Calculated properties

Compound; System; Functional; Theoretical HOMO-LUMO gap [eV]
pyrochlore calcium pyroniobate; Au-for-Nb substitution (AuNb), 1 in 8; HSE06; 1.177